{"formula": "diamond-cubic Ge", "sg": "Fd-3m", "case": "Y on Ge's site, at the measured lattice, charge +1, atom: Ge with 3 Ge at 2.40 to 2.63 Å and 1 Y at 2.69 Å, 2.6 Å from the defect", "xc": "r2SCAN meta-GGA", "QTAIM atomic charge of Ge in the ground state [e]": -0.31, "Bader charge difference Δq of Ge (defective minus pristine crystal) [e]": -0.31}